Calculated properties

| Compound | Space group | Case | Theory | Remark | Result |
|---|---|---|---|---|---|
| Ru5Rh | P-6m2 | - | r²SCAN | - | density of states within about 0.2 eV of the Fermi energy 0.863 states/eV per atom |
| NiCu3Al(11-20) surface | R3m | 9.1-Å-thick slab | GGA-PBEsol | - | average distance from each atom to its closest neighbor 2.435 angstrom; film thickness measured between the outermost atomic centers 8.438 angstrom; shortest nearest-neighbor distance 2.322 angstrom |
| CsLiPbSe2 | - | (001)-oriented film, roughly 10 angstroms thick, using the ordered phase's crystallographic axes, outermost cesium atoms replaced by thallium | mTASK | - | ionization energy 4.65 eV |
| Hf4S3Se5 | P3m1 | Sb substituting for Se (site 4 of 5), 1 in 20 | LDA | doubtful: the moment doesn't fit the electron count, so bands are partly filled on this k-mesh | M_tot per cell 0.560 μ_B; maximum local spin moment 0.251 μ_B |
| V5Al3 | I4/mmm | - | r²SCAN+D3(BJ)-ATM | - | average volume per atom 13.8 Å³/atom |
| AuAg8 | I4/mmm | (100) surface, 4.3 Å film | PET-OMAD-S (machine-learned potential) | - | surface formation energy 1.25 J/m2 |
| Mg2La3Ga9 | C2/m | neutral La-on-Ga antisite (12-fold site), 28-atom cell | r²SCAN | - | average displacement of first-nearest-neighbor atoms away from the defect site 0.118 angstrom; maximum displacement of a host atom from its unrelaxed position 0.222 angstrom |
| HfIr2Zn | Fm-3m | neutral V_Zn defect, 32 atoms per supercell | HSE | doubtful | density of states within about 0.4 eV of the Fermi energy 0.203 states/eV per atom |
| RuCo2CuAl4 | C2/m | Mn_Co defect, site fraction 1/8 | GGA-PBEsol | - | density of states within about 0.4 eV of the Fermi energy 0.483 states/eV per atom |
| Y3AuAl3Ge2(10-10) surface | P-62m | 6.0-Å-thick slab | r²SCAN | - | density of states within about 0.2 eV of the Fermi energy 0.210 states/eV per atom |
| La2RuZn3 | R-3m | neutral V_Ru defect, 24 atoms per supercell | BEEF-vdW | - | density of states within about 0.4 eV of the Fermi energy 0.805 states/eV per atom |
| V2GaC | P63/mmc | Al_V defect, site fraction 1/16 | r²SCAN | - | density of states within about 0.4 eV of the Fermi energy 0.531 states/eV per atom |
| Nb5SiAs2 | I4/mcm | (101) surface, 11.4 Å film | r²SCAN+SOC | - | electron work function 3.95 eV |
| PdAu6In2(0 1 0) surface | C2/m | 8.2-Å-thick slab | SevenNet-l3i5 (machine-learned potential) | - | surface formation energy 0.74 J/m2 |
| Ge2O3 | - | S_O defect in a sheet, site fraction 1/18 | rMS-RPBEl | doubtful: it includes the strain energy of another functional's geometry | energy of substitution 2.67 eV |
| Mg3BN3 | P4/mmm | - | r²SCAN | - | CBM effective mass 0.30 m_e |